| Compound | Case | Theory | Remark | IAO atomic charge of oxygen in the electronic ground state [e] |
|---|---|---|---|---|
| SiO2 layer on the (110) surface of silicon | O atom (bonded to 2 Si at 1.61 to 1.64 Å with an angle of 153°; 0.4 Å into the amorphous SiO2 from the interface) in a stack | hybrid DFT (HSE06) | one small model of the interface | -0.91 |
| amorphous HfO2 on amorphous SiO2 | O atom (bonded to 1 Si at 1.63 Å and 2 Hf at 2.13 to 2.20 Å; 4.6 Å from the defect's centre; 1.0 Å into the amorphous HfO2 from the interface) at an O vacancy (charge -1; spin moment 1 μB; 3.1 Å into the amorphous SiO2 from the interface) in a stack | hybrid DFT (HSE06) | one small model of the interface | -0.83 |